First-principles data

compound  symmetry  case  theory  result
Cu₅NiPt₄  -  (100)-oriented slab, around 13 Å in thickness, indices relative to the ordered structure's axes, outermost Cu exchanged for Co  DFT (r2SCAN)  calculated band gap 0.0 eV
(010) NbZr₃N₃ surface  Cmcm  9.0-Å-thick slab  r2SCAN+SOC  surface formation energy 1.6 J/m2